First-principles data

r2SCAN on r2SCAN+rVV10 geometries run on bare m-HfO2(-111) surface, surface Hf atom (bonded to 6 O, and to Cl of the adsorbate; 1.3 Å below the adsorbate-free surface's top heavy atom; one of 2 alike) beside reacted Cl2 (split into Cl (on O) and Cl (on Hf)), at a coverage of 0.76/nm² (remark: other products may be lower) finished: Bader effective charge of hafnium in the ground state = 2.62 e, Bader charge on core-ionised Hf, counting the hole's positive charge = 2.74 e, initial-state Hf 4f7/2 CLS range over like atoms (max − min) = 0.23 eV